First-principles data

Compound, Case, Theory, Remark, Δns in the atomic sphere relative to the same atom without the defect
amorphous InGaZnO4 of low density (5.24 g/cm³), "In atom (with a share of the trapped electrons; neighbours O at 2.11, 2.12 and 2.18 Å; nearest metal In at 2.67 Å; 2.66 Å from the defect) at interstitial H (charge -1; as a hydroxyl; nearest metals Ga at 2.6 Å, In at 2.7 Å, In at 2.7 Å, In at 2.9 Å and Zn at 3.0 Å)", r²SCAN, "a learned potential made the glass; metals trap two of the electrons, and in HSE06 such forms are almost never as stable as charge +1; includes a lasting rearrangement of the glass", 0.16